DFT results

Formula	Space group	Functional	Formation energy [eV atom⁻¹]
Y6O3N2	C2/m, monoclinic	HSE	-2.3
MgBeSi2As4	I-4, tetragonal	DFT-LDA	-0.2